At the r²SCAN level, calcium nickel boride (CaNi2B2) (space group I4/mmm) shows a net moment of 0.08 μB per atom.
According to r²SCAN, lithium strontium calcium oxide (Li6SrCa2O6) (space group R-3) has a net moment of 0.00 μB per atom.